DFT results

| formula | case | functional | remark | result |
|---|---|---|---|---|
| H-covered Si(001)-2×1 with rebonded SB steps | reaction Si3H8(g) + H* → SiH3* + Si2H6(g) (exchange with a surface group; the molecule's Si atom gives one of its own H atoms to the leaving group, and takes the surface's) at a surface Si atom that is rebonded to a step, surface cell area 4.73 nm² | r²SCAN+rVV10 | not checked against measurements; a lower path may exist | transition-state energy relative to the adsorbed state 1.94 eV; transition state energy with respect to the isolated reactants 1.49 eV; ΔE‡_rev (adsorbed products) 2.02 eV; overall energy barrier including desorption (largest rise from any state to a later one) 1.94 eV |
| α-cristobalite SiO2(101) with 4.9 single silanols per nm² | etch step (*CH2)(*O)2SiF + HCl(g) → (*CH2)(*O)SiClF + *OH (HCl breaking the Si-O back bond; CH2 in place of one of the site's O neighbours), 1.63 nm² cell | HSE06-D3(BJ)//r²SCAN+rVV10 with a CCSD(T) cluster correction | r2SCAN+rVV10 missed its lab check on barriers | intrinsic activation barrier (referenced to the adsorbed reactants) 1.69 eV; barrier height relative to the separated reactants 1.33 eV; back-reaction barrier 0.45 eV |